| crystal | space group | case | theory | remark | calculated electronic band gap [eV] |
|---|---|---|---|---|---|
| RaGaAs (11-20) | P3m1 | 8.7 Å film | HSE | - | 0.57 |
| MgCo3Al2 | P4/mmm | - | HSE | - | 0.00 |
| CaMgTeSO8 | P3m1 | - | DD-r²SCANH | - | 6.83 |
| NbPd (100) | C2/m | 13.6 Å film | HSE | - | 0.00 |
| SrPdSb | P63/mmc | - | DFT-LDA | - | 0.00 |
| TiNb | - | thin (110)-oriented layer, about 10 Å thick, with Ga for the outermost Nb | HSE | - | 0.00 |
| SrLaPt2As2 | P-3m1 | - | r²SCAN+SOC | - | 0.00 |
| CdTiTeO6 | P312 | - | HSEsol | - | 3.80 |
| YRuSi (100) | P4/nmm | 10.4 Å film | HSE | - | 0.00 |
| La2Ni2Ga | C2/c | - | HSEsol | - | 0.00 |
| CrAl | - | thin (110)-oriented layer, about 11 Å thick, with Ga for the outermost Al | GGA-PBEsol | doubtful | 0.00 |
| Sc3Hf2ZrN6 | C2/m | - | HSEsol | - | 0.00 |
| Mg2NiGa3 | - | thin (010)-oriented layer, about 8 Å thick (on the ordered crystal's own axes), with Li for the outermost Mg | r²SCAN | - | 0.00 |
| LuNbO4 (lutetium niobate) | I41/amd | - | HSE | - | 5.76 |
| Rh3Ga2Al2 (0001) | R-3m | 6.7 Å film | HSE | - | 0.00 |
| Ba2InPbP | - | (010) film, about 10 Å thick (on the ordered crystal's own axes), with Ga for the outermost In | HSE | - | 0.21 |